crystal  symmetry  system  method  result
KYS2  R-3m  -  LDA  lowest optical phonon at the zone centre (negative if imaginary) 115.2 cm⁻¹
ScSn3C3N  Pm  -  r²SCAN  lowest optical phonon at the zone centre (negative if imaginary) 96.08 cm⁻¹
Pd3Cu  I4/mmm  -  r²SCAN  lowest optical phonon at the zone centre (negative if imaginary) 119.5 cm⁻¹
BeCd2Zn2Te5  Imm2  -  r²SCAN  lowest optical phonon at the zone centre (negative if imaginary) 32.00 cm⁻¹; mean electronic relative permittivity 7.572; long-wavelength refractive index (mean over directions) 2.752
ordered Cd0.8Hg0.2Te  R3m  shear strain of +1.5% between the [11-20] and [0001] directions  PBEsol  lowest optical phonon at the zone centre (negative if imaginary) 17.91 cm⁻¹
ordered Mg0.75Hg0.25O  Imm2  -  PBEsol  lowest optical phonon at the zone centre (negative if imaginary) 55.74 cm⁻¹
Mg6SO3Se2  P1  +2% biaxial strain in the (100) plane  r²SCAN  lowest optical phonon at the zone centre (negative if imaginary) 77.67 cm⁻¹; mean electronic relative permittivity 3.976; long-wavelength refractive index (mean over directions) 1.994
Ni3InSn2  P6/mmm  under biaxial strain of +3% in the (0001) plane, other dimensions fixed  r²SCAN  lowest optical phonon at the zone centre (negative if imaginary) 87.45 cm⁻¹
Ti3Ru2Cu  P4/mmm  -  PBEsol  lowest optical phonon at the zone centre (negative if imaginary) 104.1 cm⁻¹
AgBiOSe  P4/nmm  +1.5% biaxial strain in the (110) plane  r²SCAN  lowest optical phonon at the zone centre (negative if imaginary) -26.49 cm⁻¹
InGa3As2Sb2  Amm2  -  PBEsol  lowest optical phonon at the zone centre (negative if imaginary) 39.08 cm⁻¹
Sr2CdI6  C2/m  -  r2SCAN+rVV10  lowest optical phonon at the zone centre (negative if imaginary) 15.29 cm⁻¹